monoclinic ordered Cd2Mn3Te0.5S1.5Se3 (space group #6), spin-polarized, FM by r²SCAN → maximum site-projected spin moment 4.477 μB
SbNi2GaO6 (space group R3) by SCAN+rVV10 → maximum site-projected spin moment 1.642 μB
tetragonal TiPrGe (space group #129), (100) biaxial strain, ε = +0.8% by GGA-PBEsol → maximum site-projected spin moment 2.063 μB, strain energy -6.525 meV per atom, average of the two in-plane principal stresses (tension taken as positive) 0.918 GPa
orthorhombic CoCu2I4 (space group #42), (001) biaxial strain, ε = +1.5% by HSE → maximum site-projected spin moment 2.563 μB, median optical transition energy 7.804 eV